formula & space group & case & method & remark & isotropic hyperfine coupling constant of ¹⁷⁷Hf [MHz] & axial part (A∥ − A$_{iso}$)/2 of the ¹⁷⁷Hf hyperfine tensor [MHz] \\
\hline
monoclinic hafnium oxide & P2$_{1}$/c & $\mathrm{F_{O}}$-$\mathrm{V_{O}}$ associate, charge 0, spin 1/2, on the O site with 4 Hf at a mean 2.20 Å and the O site with 3 Hf at a mean 2.08 Å, about C1 symmetry, nucleus: Hf with 6 O at 2.03 to 2.28 Å, 3.28 Å from the atom with the most spin & PBEsol on HSE06 geometries & hardly checked against measurements for such a metal; the orbital term is left out, and may be large; the isotropic part lacks core polarization & 3.38 & -2.60 \\